DFT results

We ran r²SCAN on a pair made of N on the C site and O on the C site (N_{C}–O_{C}) in 4H-SiC (4H polytype, charge -1, C1 symmetry, atom: the defect's O, with 2 Si as neighbours) and found that its angle between two O–Si bonds at the central oxygen atom is 136 °.